r2SCAN run on NbW2S4 (space group C2/m) finished: mean Nb-site bond distance (CN = 6) = 2.521 Å
r2SCAN run on Mg5NbO6 (space group C2/m) (remark: doubtful: a missing or small moment may come from starting with too little spin, or none) finished: mean Nb-site bond distance (CN = 6) = 2.234 Å
r2SCAN run on Sc4NbTe4 (space group C2/m) finished: mean Nb-site bond distance (CN = 6) = 2.945 Å
r2SCAN run on bismuth niobate (space group Cm) finished: mean Nb-site bond distance (CN = 6) = 2.013 Å